Compound	Case	Functional	Remark	Result
bare (100) face of TiN	reaction [C4H9S]* + RuCpEt(CO)2 → [C4H9S]Ru(C5H5)Et(CO)* + CO (RuCpEt(CO)2 = dicarbonyl(cyclopentadienyl)(ethyl)ruthenium) at a full inhibitor layer of butanethiol (bound by BuSH → C4H9S* + ½ H2; 5.6 per nm²), 1.78 nm² supercell, gas pressure 10 Pa	transition-state theory on rev-vdW-DF2//r2SCAN+rVV10	not checked against measurements; from a constrained structure, not a true saddle; the reference layer relaxed to a lower form; with estimated vibrations	log10 of the reaction probability per collision (250 °C) -57.5
bare ruthenium(0001)	reaction [C4H9S]* + AlH3(NMe3) → H* + [C4H9S]AlH2(NMe3)* (AlH3(NMe3) = trihydrido(trimethylamine)aluminium) at a full inhibitor layer of butanethiol (bound by BuSH → C4H9S* + ½ H2; 5.7 per nm²), less one molecule per cell,, 1.57 nm² supercell, gas pressure 10 Pa	transition-state theory on optB88-vdW//r2SCAN+rVV10	not checked against measurements; a higher saddle may lie on the way; an upper limit; with estimated vibrations	log10 of the reaction probability per collision (250 °C) 0.0
bare Mo(110)	reaction AlCl3 → AlCl* + Cl* + Cl* at a full inhibitor layer of (dimethylamino)trimethylsilane (bound by SiMe3(NMe2) → SiC5H14N* + ½ H2; 2.0 per nm²), less one molecule per cell,, 1.54 nm² cell, gas at 10 Pa	transition-state theory on r2SCAN+rVV10	not checked against measurements; an upper limit; with estimated vibrations	log10 of the reaction probability per collision (250 °C) 0.0
non-crystalline SiO2 with 4.1 surface OH groups per square nanometer	reaction CoCp(CO)2 → Co(C5H5)(CO)* + CO (CoCp(CO)2 = dicarbonyl(cyclopentadienyl)cobalt) at a full inhibitor layer of (dimethylamino)trimethylsilane (bound by SiMe3(NMe2) + H* → SiC3H9* + C2H7N; 2.8 per nm²), less one molecule per cell,, 1.45 nm² supercell, gas pressure 10 Pa	transition-state theory on r2SCAN+rVV10	not checked against measurements; no saddle was found; one patch of a glass that a learned potential made; the products lie above the transition state; the slab has a lower form; with estimated vibrations	log10 of the reaction probability per collision (250 °C) -19.2
bare amorphous HfO2	reaction [C4H9S]* + Hf(NMe2)4 → NMe2* + [C4H9S]Hf(NMe2)3 (Hf(NMe2)4 = tetrakis(dimethylamido)hafnium) at a full inhibitor layer of butanethiol (bound by BuSH → C4H9S* + H*; 0.8 per nm²), 1.19 nm² cell, gas at 10 Pa	transition-state theory on optB88-vdW//r2SCAN+rVV10	not checked against measurements; no saddle was found; one patch of a glass that a learned potential made; the products lie above the transition state; with estimated vibrations	log10 of the reaction probability per collision (250 °C) -2.6
amorphous WO3 with 4.1 OH per nm² (a model of tungsten's native oxide), carrying the product of O-H* + Mo(MeCp)(CO)2(NO) → O-Mo(CO)2(NO)* + MeCpH	reaction Mo(CO)2(NO)* + H2 → Mo(CO)(NO)(H2)* + CO, 1.46 nm² supercell, gas pressure 10 Pa	transition-state theory on HSE06-D3(BJ)//r2SCAN+rVV10	not checked against measurements; an approximate top, which may be no true saddle; one patch of a glass that a learned potential made; the precursor's own reaction is doubtful	log10 of the reaction probability per collision (250 °C) -11.9
non-crystalline InGaZnO4 with 6.9 surface OH groups per square nanometer	reaction O-H* + MoOCl4 → O-MoOCl3* + HCl, 1.16 nm² supercell, gas pressure 10 Pa	transition-state theory on optB88-vdW//r2SCAN+rVV10	r2SCAN+rVV10 missed its lab check on sticking probabilities; a higher saddle may lie on the way; an unconfirmed saddle; from a constrained structure, not a true saddle; one patch of a glass that a learned potential made; the slab has a lower form; with estimated vibrations	log10 of the reaction probability per collision (250 °C) 0.0
bare Cu(111)	reaction [C6H5FN]* + HfCl4 → Cl* + [C6H5FN]HfCl3 at a full inhibitor layer of FC6H4NH2 (bound by FC6H4NH2 → C6H5NF* + ½ H2; 5.4 per nm²), 1.48 nm² cell, gas at 10 Pa	transition-state theory on rev-vdW-DF2//r2SCAN+rVV10	not checked against measurements; a surface atom is drawn up, over an unknown barrier; no saddle was found; the products lie above the transition state; with estimated vibrations	log10 of the reaction probability per collision (250 °C) -15.6
bare tungsten(110)	reaction Mo(C6H6)2 → C12H11Mo* + H* (by C-H scission) at a full inhibitor layer of butanethiol (bound by BuSH → C4H9S* + ½ H2; 6.1 per nm²), 1.48 nm² supercell, gas pressure 10 Pa	transition-state theory on r2SCAN+rVV10	not checked against measurements; a structure isn't fully relaxed; from a constrained structure, not a true saddle; the inhibitors move aside, over an unknown barrier; with estimated vibrations	log10 of the reaction probability per collision (250 °C) -61.1
non-crystalline Al2O3 with 7.2 surface OH groups per square nanometer	reaction O-H* + WCl5 → O-WCl4* + HCl at a full inhibitor layer of acetylacetone (enol) (bound by Hacac + OH* → C5H7O2* + H2O; 3.6 per nm²), less one molecule per cell,, 1.11 nm² supercell, gas pressure 10 Pa	transition-state theory on rev-vdW-DF2//r2SCAN+rVV10	not checked against measurements; from a constrained structure, not a true saddle; one patch of a glass that a learned potential made; the slab has a lower form; the top may be a constrained point on the way into the layer; with estimated vibrations	log10 of the reaction probability per collision (400 °C) -2.3
a-Si3N4 surface bearing 4.3 NH2 groups and 4.3 NH groups per nm²	reaction [C5H7O2]* + Ru(cymene)(chd) → [C5H7O2]Ru(cymene)* + chd (Ru(cymene)(chd) = (1,3-cyclohexadiene)(p-cymene)ruthenium) at a full inhibitor layer of acetylacetone (enol) (bound by Hacac + NH2* → C5H7O2* + NH3; 3.4 per nm²), 1.16 nm² supercell, gas pressure 10 Pa	transition-state theory on rev-vdW-DF2//r2SCAN+rVV10	not checked against measurements; its edge-sharing tetrahedra may be unusually reactive; no saddle was found; one patch of a glass that a learned potential made; the products lie above the transition state; the slab has a lower form; with estimated vibrations	log10 of the reaction probability per collision (250 °C) -22.2
amorphous MoO3 with 4.1 OH per nm² (a model of molybdenum's native oxide), carrying the product of O-H* + MoOF4 → O-MoOF3* + HF	reaction MoOF3* + H2 → MoHOF2* + HF, 1.46 nm² cell, gas at 10 Pa	transition-state theory on ωB97M-V//r2SCAN+rVV10	not checked against measurements; from a constrained structure, not a true saddle; one patch of a glass that a learned potential made; the precursor's own reaction is doubtful; with estimated vibrations	log10 of the reaction probability per collision (250 °C) -15.7